| compound | symmetry | theory | remark | result |
|---|---|---|---|---|
| HfS4Sn | P-3m1, trigonal | DFT (LDA) | - | modulus of rigidity (Hill average) 27.06 GPa; Hill Young's modulus EH 66.61 GPa; second-order elastic constant C11 144.1 GPa; second-order elastic constant C12 31.96 GPa; second-order elastic constant C13 12.17 GPa |
| GaIn2N4Y | Cm, monoclinic | PET-OMat-S (machine-learned potential) | - | modulus of rigidity (Hill average) 49.01 GPa; Hill Young's modulus EH 129.3 GPa |
| Co12MoNb3 | P4/mmm, tetragonal | SevenNet-0 (machine-learned potential) | - | modulus of rigidity (Hill average) 58.62 GPa; Hill Young's modulus EH 161.8 GPa; second-order elastic constant C11 274.3 GPa; second-order elastic constant C12 196.3 GPa; second-order elastic constant C13 199.8 GPa; second-order elastic constant C33 286.3 GPa |
| O6SeW | P4/mmm, tetragonal | PET-OMat-S (machine-learned potential) | - | modulus of rigidity (Hill average) 111.6 GPa; Hill Young's modulus EH 266.9 GPa; second-order elastic constant C11 452.0 GPa; second-order elastic constant C12 10.75 GPa; second-order elastic constant C13 -10.34 GPa; second-order elastic constant C33 432.3 GPa |
| Be3O4Pb | P-62c, hexagonal | DFT-PBE | - | modulus of rigidity (Hill average) 66.05 GPa; Hill Young's modulus EH 170.9 GPa; second-order elastic constant C11 258.3 GPa; second-order elastic constant C12 115.2 GPa; second-order elastic constant C13 61.08 GPa |
| B2 MnV | - | CHGNet 0.3.0 (machine-learned potential) | - | modulus of rigidity (Hill average) 32.72 GPa; Hill Young's modulus EH 92.89 GPa; second-order elastic constant C11 242.7 GPa; second-order elastic constant C12 167.5 GPa; second-order elastic constant C44 29.82 GPa; Poisson's ratio νH in the Hill approximation 0.420 |
| Co2TaTi | P4/mmm, tetragonal | MACE-MPA-0 (machine-learned potential) | not the ground state | modulus of rigidity (Hill average) 18.34 GPa; Hill Young's modulus EH 53.32 GPa; second-order elastic constant C11 242.1 GPa; second-order elastic constant C12 140.4 GPa; second-order elastic constant C13 189.0 GPa; second-order elastic constant C33 193.4 GPa |
| NdCoB2 | Pmn21 | PET-OMat-S (machine-learned potential) | - | modulus of rigidity (Hill average) 46.45 GPa; Hill Young's modulus EH 123.7 GPa |
| Ge2MgO6Zn | R3, rhombohedral | SevenNet-0 (machine-learned potential) | - | modulus of rigidity (Hill average) 65.90 GPa; Hill Young's modulus EH 174.3 GPa; second-order elastic constant C11 316.7 GPa; second-order elastic constant C12 140.4 GPa; second-order elastic constant C13 85.08 GPa; second-order elastic constant C33 246.6 GPa |
| SrCoCO2 | P4/mmm | CHGNet 0.3.0 (machine-learned potential) | - | modulus of rigidity (Hill average) 54.95 GPa; Hill Young's modulus EH 146.5 GPa; second-order elastic constant C11 220.1 GPa; second-order elastic constant C12 86.51 GPa; second-order elastic constant C13 73.27 GPa; second-order elastic constant C33 473.0 GPa |
| AuGa8Sb | C222, orthorhombic | PET-OMat-S (machine-learned potential) | - | modulus of rigidity (Hill average) 9.30 GPa; Hill Young's modulus EH 26.31 GPa; Poisson's ratio νH in the Hill approximation 0.415; polycrystalline longitudinal sound velocity 3.019 km s⁻¹; isotropic aggregate VS 1.152 km s⁻¹; Debye temperature (elastic) 141.5 K |
| CrO3Sn | R3, rhombohedral | PET-OMat-S (machine-learned potential) | not the ground state | modulus of rigidity (Hill average) 66.34 GPa; Hill Young's modulus EH 172.4 GPa; Poisson's ratio νH in the Hill approximation 0.300; polycrystalline longitudinal sound velocity 6.217 km s⁻¹; isotropic aggregate VS 3.325 km s⁻¹; Debye temperature (elastic) 481.6 K |